Computed values

Calculations on PtTi3O (space group I4/mcm, no. 140) with r2SCAN yield a width of hyperbolic range of 0.00 eV and a mean interband ε2 from 800 to 2500 nm of 38. With r2SCAN, we obtain for Pd3NaGe2 (space group Imma, no. 74) a width of hyperbolic range of 0.00 eV and a mean interband ε2 from 800 to 2500 nm of 27.